DFT results

We ran scalar-relativistic r2SCAN on the Tc–I pair (neutral atoms, isolated) (unrestricted formalism, lowest electronic state obtained) and found that its number of unpaired electrons (nα − nβ) at r = 0.8 Å is 2, its number of unpaired electrons (nα − nβ) at r = 0.9 Å is 2, its number of unpaired electrons (nα − nβ) at r = 1 Å is 2, its number of unpaired electrons (nα − nβ) at r = 1.1 Å is 2, its number of unpaired electrons (nα − nβ) at r = 1.2 Å is 2 and its number of unpaired electrons (nα − nβ) at r = 1.3 Å is 2.
When the Be–Ba pair (neutral atoms, isolated) (unrestricted formalism, lowest electronic state obtained) is calculated with scalar-relativistic Hartree-Fock (remark: unlike r2SCAN's), the number of unpaired electrons (nα − nβ) at r = 0.2 Å is 2, the number of unpaired electrons (nα − nβ) at r = 0.25 Å is 2, the number of unpaired electrons (nα − nβ) at r = 0.5 Å is 4, the number of unpaired electrons (nα − nβ) at r = 0.7 Å is 4 and the number of unpaired electrons (nα − nβ) at r = 2.6 Å is 0.00.
We ran scalar-relativistic Hartree-Fock on the N–Fe pair (neutral atoms, isolated) (unrestricted formalism, lowest electronic state obtained) (remark: unlike r2SCAN's) and found that its number of unpaired electrons (nα − nβ) at r = 0.2 Å is 3, its number of unpaired electrons (nα − nβ) at r = 0.25 Å is 3, its number of unpaired electrons (nα − nβ) at r = 0.3 Å is 3, its number of unpaired electrons (nα − nβ) at r = 1.1 Å is 3, its number of unpaired electrons (nα − nβ) at r = 1.2 Å is 5 and its number of unpaired electrons (nα − nβ) at r = 1.3 Å is 5.
When the Ru–I pair (neutral atoms, isolated) (unrestricted formalism, lowest electronic state obtained) is calculated with scalar-relativistic PBE0 (remark: unlike r2SCAN's), the number of unpaired electrons (nα − nβ) at r = 0.45 Å is 1.